At the r²SCAN level, substitutional O on the N site at a pure-edge threading dislocation (b = a) in hexagonal AlN (space group P63mc) (Burgers vector 1/3⟨11-20⟩, line along [0001], glide plane (1-100), core structure: 4 ring, one defect per 10.0 Å of line) shows a nearest-neighbour distance of O in the bulk, charge state +1 of 1.95 Å and a Löwdin charge of O in the bulk, charge state +1 of -0.77 e.